Simulation summary

## SiC (silicon carbide) (space group No. 216), under equibiaxial tensile strain in the (111) plane, relaxed along the normal
GGA-PBEsol results
remark: not checked against measurements
ideal biaxial strength (first maximum of the true stress): 46.6 GPa
nominal equibiaxial strain at the stress maximum: 20 %